Calculated properties

Crystal & Space group & Case & Method & Remark & Average volume per atom [Å^3/atom] \\
\hline
LiNi$_{2}$Ge & Immm & - & HISS & - & 10.9 \\
Rb$_{2}$CuBr$_{3}$Cl & Amm2 & - & HSE06 & not the ground state & 37.8 \\
CsLiMnTe2 & I-4m2 & - & HSE06 & not the ground state & 33.5 \\
AlRhF$_{6}$ & R$\bar{3}$ & uniaxial strain ∥ [1$\bar{1}$00]: +1.5% & PBEsol & - & 11.4 \\